[optB88-vdW//rev-vdW-DF2] the reaction HCN* → CH* + N* on Ir(111) precovered with 3.9 N per nm², 1.03 nm² cell (remark: not checked against measurements): ΔE of reaction with adsorbates at infinite separation = -0.14 eV